DFT results

Sn3SiGe4 in Amm2 by SevenNet-0 (machine-learned potential) -> V/N 27.8 Å³/atom
TaTiMo10 in C2/m by DFT (LDA) -> mean density of states in a window of roughly ±0.4 eV centred on EF 0.526 states/eV per atom
MgCd2AsClI2 in Pm by MACE-MPA-0 (machine-learned potential) -> V/N 36.3 Å³/atom
Cd2Sn2AsSb3 in C2 by SevenNet-l3i5 (machine-learned potential) -> G_VRH 10.60 GPa, polycrystalline Young's modulus (Hill) 29.24 GPa, Voigt-Reuss-Hill Poisson ratio ν_VRH 0.379, longitudinal wave velocity of the polycrystalline aggregate 3.164 km s⁻¹, isotropic aggregate VS 1.398 km s⁻¹, Debye temperature from elastic wave velocities 144.3 K
Cs3KAu2Bi2 in Pm by DFT-r2SCAN -> ΔHf -0.54 eV per atom
BaNbAuAs2 in I-4m2 by DFT-r2SCAN -> theoretical energy band gap 0.00 eV
MoPt in Pmma by MACE-MPA-0 (machine-learned potential) -> V/N 15.2 Å³/atom
AgCuSc2Se4 in I-42m, +0.75% uniaxial strain along [001] by DFT-PBEsol -> V/N 25.0 Å³/atom
Bi2Te3 in I4_1md by PET-OMat-S (machine-learned potential) -> minimum optical phonon frequency ω_min at the Γ point (imaginary modes negative) -28.73 cm-1
MgZn2Te3 in P3m1 by DFT-r2SCAN -> V/N 30.3 Å³/atom
CuAl2Se4 in I-42m by DFT-PBEsol (remark: without LO-TO splitting) -> maximum zone-center phonon frequency (no LO-TO splitting) 396 cm-1
HfZr3Ag8 in Immm by DFT-PBEsol -> theoretical energy band gap 0.00 eV
In4NP3 in R3m by BLYP (remark: doubtful: the average over energy may be far from the value at the Fermi level itself, and can even change the other way) -> mean density of states in a window of roughly ±0.2 eV centred on EF 0.061 states/eV per atom
CsKH2S2 in Pm, biaxially strained by +2% in the (100) plane by DFT-HSE06 -> theoretical minimum direct band gap 3.994 eV
Ag2InGaTeSe3 in P1 by DFT-HSE06 -> D_calc 5.653 g/cm3, nearest-neighbor distance averaged over all atoms 2.538 angstrom, unit cell dimension a 6.146 angstrom, length of lattice vector b 6.233 angstrom, unit-cell edge length c 7.266 angstrom, mean interatomic distance between indium and its 4 nearest neighbouring atoms 2.656 angstrom
Sr3MgO4 in Cmmm by rigid-ion Morse (force field) -> V/N 15.2 Å³/atom